Calculated properties

Crystal & Space group & System & Method & Remark & Result \\
\hline
Pd$_{2}$AsTe(11-20) slab & #187 & t$_{film}$ = 6.0 Å & DFT-HSE06 & - & near-Fermi-level density of states (DOS, window half-width ≈ 0.2 eV) 0.375 states/eV per atom \\
SrCaMg & #2 & - & DFT-PBEsol & - & near-Fermi-level density of states (DOS, window half-width ≈ 0.4 eV) 1.126 states/eV per atom \\
ordered Ga$_{0.4}$Al$_{0.6}$Sb & #119 & neutral $\mathrm{Sb_{i}}$, 30-atom supercell & DFT-HSE06 & - & theoretical largest energy gap near the Fermi level 0.250 eV; theoretical highest occupied to lowest unoccupied eigenvalue gap 0.000 eV \\
LiEuO$_{2}$(100) slab & #62 & t$_{film}$ = 16.9 Å & DFT-PBEsol & - & magnetic moment 1.50 μB/atom \\
Sc$_{6}$MnZnN$_{2}$ & #155 & - & DFT-HSE06 & - & near-Fermi-level density of states (DOS, window half-width ≈ 0.4 eV) 0.322 states/eV per atom; spin polarization near the Fermi level -36.06 %; maximum site-projected spin moment 4.335 μB \\
InSnBi & #156 & - & DFT (LDA) & - & near-Fermi-level density of states (DOS, window half-width ≈ 0.2 eV) 0.541 states/eV per atom; avg. Fermi velocity v$_{F}$ 10.67 10⁵ m/s \\
RbTe & #55 & - & DSH & - & theoretical largest energy gap near the Fermi level 2.253 eV; theoretical highest occupied to lowest unoccupied eigenvalue gap 2.253 eV \\
LaIr$_{4}$B$_{4}$ & #86 & - & r²SCAN+SOC & - & near-Fermi-level density of states (DOS, window half-width ≈ 0.4 eV) 0.307 states/eV per atom \\
Si5C & Cm & - & DFT-r2SCAN & - & near-Fermi-level density of states (DOS, window half-width ≈ 0.4 eV) 0.046 states/eV per atom \\
LaZnPO & P4/nmm & - & DFT-PBEsol & - & cell volume per atom 17.5 Å³ per atom \\
LaCu3 & P63/mmc & - & PET-OMat-S (machine-learned potential) & - & formation energy -0.13 eV/atom \\
zinc telluride & #216 & $\mathrm{Ir_{Zn}}$, 1 out of 16 & DFT-HSE06 & - & unit-cell parameter a 6.141 Å; ⟨d⟩ from the doped site to its 4 NNs 2.631 Å; volume change per atom -0.237 % \\
TiRhP & #157 & $\mathrm{Se_{P}}$ (next to 6 Rh and 3 Ti), 1 out of 9 & DFT-r2SCAN & - & substitutional energy 1.43 eV \\
Sr4Cu2Al3 & C2/m & (110) surface, 15.5 Å film & DFT-r2SCAN & - & E$_{surf}$ 0.73 J/m^2 \\
Y2Ni4GeAs3 & P-4m2 & Co substituting for As (5-fold site), 8.33% Co & PBEsol+DMFT & - & largest long-lived d-shell local moment in the paramagnetic state 1.271 μB; max. d-shell μ$_{inst}$ 1.738 μB \\
HfZrTi2Pd2 & I4/mmm & - & DFT-PBEsol & - & formation energy -0.47 eV/atom \\
TaPd & #129 & $\mathrm{Ga_{Ta}}$, 1 out of 16 & r²SCAN+SOC & - & near-Fermi-level density of states (DOS, window half-width ≈ 0.4 eV) 0.478 states/eV per atom \\
Hf$_{2}$TaS$_{5}$Te & #156 & neutral $\mathrm{Hf_{i}}$, 36-atom supercell & HSE12s & - & near-Fermi-level density of states (DOS, window half-width ≈ 0.4 eV) 0.221 states/eV per atom \\
Mg2AgGaSe3S & Cm & - & SevenNet-l3i5 (machine-learned potential) & - & formation energy -0.87 eV/atom \\
Bi$_{3}$O$_{4}$Br & #123 & $\mathrm{Cd_{Bi}}$ (8-fold site), 1 out of 12 & DFT-r2SCAN & - & theoretical largest energy gap near the Fermi level 1.294 eV; theoretical highest occupied to lowest unoccupied eigenvalue gap 0.000 eV \\
NaSe & P63/mmc & - & DFT-HSE06 & - & cell volume per atom 25.5 Å³ per atom \\
Rh$_{4}$NiZn & - & thin (100)-oriented layer, thickness t ≈ 13 Å (ordered-cell indices), Co substitution at the outermost Ni sites & HSE12s & - & theoretical band gap 0.00 eV \\
zinc-blende ZnO & - & $\mathrm{Ag_{Zn}}$, 1 out of 16 & optPBE-vdW & - & net magnetic moment of the simulation cell (spin only) 0.995 μB; maximum site-projected spin moment 0.233 μB \\
Sc$_{3}$Pd$_{12}$Sb & #123 & neutral $\mathrm{V_{Pd}}$ (site 2 of 5), 32-atom supercell & DFT-r2SCAN & - & mean outward relaxation of the nearest neighbours around the defect -0.046 Å; max. displacement of host atoms 0.082 Å \\
CsICl$_{6}$ & #166 & $\mathrm{Se_{Cl}}$, 1 out of 24 & DD-RSH-CAM & - & theoretical highest occupied to lowest unoccupied eigenvalue gap 2.451 eV; net magnetic moment of the simulation cell (spin only) 1 μB; maximum site-projected spin moment 0.478 μB \\
WFePt$_{2}$(100) slab & #139 & t$_{film}$ = 7.5 Å & DFT-HSE06 & doubtful: it includes the strain energy of another functional's geometry & E$_{surf}$ 2.54 J/m^2 \\
Sc$_{3}$CuAl$_{2}$ & - & thin (101)-oriented layer, film thickness ~12 Å, {310}-oriented with respect to the parent cubic axes & DFT-PBEsol & - & near-Fermi-level density of states (DOS, window half-width ≈ 0.2 eV) 0.692 states/eV per atom \\
In$_{6}$Te$_{2}$SeS$_{12}$ & #87 & - & B3LYP & - & theoretical band gap 2.82 eV \\
MgCu$_{2}$SiSSe$_{3}$ & #8 & - & DFT-PBEsol & doubtful & low-frequency dielectric constant 10.3 \\
Co$_{2}$ZrSi$_{2}$ & #139 & $\mathrm{In_{Si}}$, 1 out of 10 & OFR2 & - & near-Fermi-level density of states (DOS, window half-width ≈ 0.4 eV) 0.592 states/eV per atom \\
Ti$_{4}$CuGaN$_{2}$ & #187 & - & DFT-HSE06 & doubtful: it includes the strain energy of another functional's geometry & formation energy -1.13 eV/atom \\
MgCd2Hg2Se5 & I-4m2 & (100) surface, 4.3 Å film & DFT-PBEsol & - & theoretical band gap 1.43 eV \\